Computed values

Within r²SCAN, the (111) PdThSe2 surface in P21/c is found to have a surface energy of 0.66 J m-2.
the (010) V2Se9 surface in C2/c was studied in r2SCAN+rVV10, where its surface energy equals 0.16 J m-2.
Within r²SCAN, the (010) CsTaP2 surface in C2/c is found to have a surface energy of 0.10 J m-2.
Within r2SCAN+rVV10, the (010) Y3Ge4 surface in Cmcm is found to have a surface energy of 1.12 J m-2.
Within r²SCAN, the (001) W3Ir2Pt3 surface in Amm2 is found to have a surface energy of 2.47 J m-2.
the (11-1) NbSbO5 surface in Cc was studied in r2SCAN+rVV10 (remark: may be polar), where its surface energy equals 1.45 J m-2.
Within r²SCAN, the (100) InSn2I5 surface in Cmcm is found to have a surface energy of 0.06 J m-2.
Within PBEsol, the (10-11) PdW2N3 surface in P-6m2 is found to have a surface energy of 2.35 J m-2.